DFT results

compound & symmetry & system & method & average lateral strain [%] \\
\hline
Hf2TlC MAX phase & - & [0001] axis strained uniaxially by -3% & r2SCAN & 0.618 \\
Ti2InN MAX phase & - & [1-100] axis strained uniaxially by -1.6% & r2SCAN & 0.379 \\
hexagonal CoAl3 & P63/mmc & [0001] axis strained uniaxially by +0.75% & r2SCAN & -0.076 \\
trigonal Ru4IrCo & P3m1 & [11-20] axis strained uniaxially by -0.8% & PBEsol & 0.193 \\
hexagonal SmCo3B2 & P6/mmm & [0001] axis strained uniaxially by -1.2% & PBEsol & 0.516 \\
Ti2GaC & R3m & +2% uniaxial strain along [1-100] & r2SCAN & -0.356 \\
tetragonal Ti5TaSb2 & P-4m2 & [001] axis strained uniaxially by +2% & r2SCAN & -0.531 \\
Gd3S2F4 & I4/mmm & -3% uniaxial strain along [001] & PBEsol & 0.860 \\
tetragonal ZrIr2Au & P4/mmm & [001] axis strained uniaxially by +1% & r2SCAN & -0.339 \\
rhombohedral CdGa4Sb4S & R3m & [11-20] axis strained uniaxially by +2.4% & HSE06 & -0.554 \\
Cs2KSnOF5 & I4mm & -0.8% uniaxial strain along [110] & HSE06 & 0.228 \\
MgCdSSe & R3m & -1.5% uniaxial strain along [0001] & HSE06 & 0.436 \\
rhombohedral Mg7Se5Te2 & R3m & [11-20] axis strained uniaxially by +1% & r2SCAN & -0.332 \\
V2IrNi2Si4 & P3m1 & +2% uniaxial strain along [0001] & PBEsol & -0.694 \\
tetragonal Ti5Pd & P4/mmm & [001] axis strained uniaxially by +0.8% & r2SCAN & -0.310 \\
hexagonal CaAuAs & P-6m2 & [1-100] axis strained uniaxially by -2.4% & r2SCAN & 0.866 \\